DFT results

Be2Zn2STe3 (R3m); DFT-PBEsol; formation energy -0.47 eV per atom
Lu5CuSe6S2 (R3m); PET-MAD-S 1.6 (machine-learned potential); volume 25.7 Å³ per atom
gold silver fluoride AuAgF₆ (P3̄); DFT (r2SCAN); volume 16.7 Å³ per atom
intermetallic Fe₃Mn₂PdNi₆ (Pmm2); DFT (r2SCAN); net magnetic moment 1.65 μB per atom
intermetallic Cu₄NiSn (C2); hybrid DFT (HSE06); volume 13.2 Å³ per atom
Eu₂GeN₂O₂ (P3̄m1); PBEsol+SOC; density of states within about 0.2 eV of the Fermi level 1.537 states/eV per atom; largest spin moment on one atom 5.981 μB; largest orbital moment on one atom, in size 1.087 μB
F (Cmce), at p = 8 GPa; HSE06+D3; volume 10.6 Å³ per atom
lanthanum nickel rhodium boride La₂Ni₄RhB₄ (Fmmm); DFT (r2SCAN); density of states within about 0.4 eV of the Fermi level 0.551 states/eV per atom
CsBrF₆ (R3̄m); DFT (LDA); formation energy -1.78 eV per atom
Zr2CrN (P63/mmc); DFT-PBEsol (remark: not the ground state); net magnetic moment 0.49 μB per atom
Mg₄TeSeS₁₀ (P1̄), at p = 2 GPa; M11-L; density of states within about 0.4 eV of the Fermi level 0.243 states/eV per atom
yttrium scandium aluminum nitride Y₂ScAlN₄ (Pmm2); HSEsol; computed band gap 1.21 eV